{"compound": "GaN₃Sc₂", "space_group": "No. 156", "system": "at the lattice parameters of In₂GaN₃", "method": "DFT-PBEsol", "remark": "without LO-TO splitting", "highest Γ-point phonon frequency [cm^-1]": 618}
{"compound": "ordered Mg₀.₂Cd₀.₈O", "space_group": "No. 87", "system": "(100) biaxial strain, ε = +1%", "method": "DFT-PBEsol", "remark": "without LO-TO splitting", "highest Γ-point phonon frequency [cm^-1]": 428}
{"compound": "Co₂HfZnZr", "space_group": "No. 44", "system": "+0.75% strain applied along the [010] axis", "method": "DFT-r2SCAN", "remark": "without LO-TO splitting", "highest Γ-point phonon frequency [cm^-1]": 253}
{"compound": "Cr₇Mo", "space_group": "No. 139", "system": "(001) biaxial strain, ε = +1%", "method": "DFT-r2SCAN", "remark": "without LO-TO splitting", "highest Γ-point phonon frequency [cm^-1]": 339}
{"compound": "Cl₆CsLiTe", "space_group": "No. 149", "system": "under 2 GPa", "method": "DFT-r2SCAN", "remark": "without LO-TO splitting", "highest Γ-point phonon frequency [cm^-1]": 328}
{"compound": "Bi3InSe6", "space_group": "R3m", "method": "rVV10", "remark": "without LO-TO splitting", "highest Γ-point phonon frequency [cm^-1]": 174}
{"compound": "Hf₂O₆Ti", "space_group": "No. 162", "method": "SevenNet-0 (machine-learned potential)", "remark": "without LO-TO splitting", "highest Γ-point phonon frequency [cm^-1]": 682}
{"compound": "MgSiZr", "space_group": "No. 187", "method": "PET-OMAD-S (machine-learned potential)", "remark": "doubtful: it relaxed to a cell whose proportions differ from the given one's by over 8%; without LO-TO splitting", "highest Γ-point phonon frequency [cm^-1]": 423}
{"compound": "L1₂-ordered AgPt₃", "system": "+1.6% [001] uniaxial strain, lateral dimensions fixed", "method": "DFT (LDA)", "remark": "without LO-TO splitting", "highest Γ-point phonon frequency [cm^-1]": 208}
{"compound": "CuLi₅O₄", "space_group": "No. 12", "system": "(100) biaxial strain, ε = -1%", "method": "MACE-MPA-0 (machine-learned potential)", "remark": "without LO-TO splitting", "highest Γ-point phonon frequency [cm^-1]": 590}
{"compound": "CuAgAl2C2O2Cl8", "space_group": "P1", "system": "-1.5% uniaxial strain along [010]", "method": "r2SCAN+D3(BJ)", "remark": "without LO-TO splitting", "highest Γ-point phonon frequency [cm^-1]": 2201}
{"compound": "HfCuNiAl", "space_group": "P63mc", "method": "MACE-MPA-0 (machine-learned potential)", "remark": "without LO-TO splitting", "highest Γ-point phonon frequency [cm^-1]": 322}